NbTaN2 in P-6m2 by GGA-PBE => lattice constant a 2.976 Å, lattice constant c 16.80 Å, density 11.67 g/cm³, mean distance to the nearest neighbour 2.211 Å, shortest distance from Ta to its first shell of neighbours 2.208 Å, longest distance from Ta to its first shell of neighbours 2.224 Å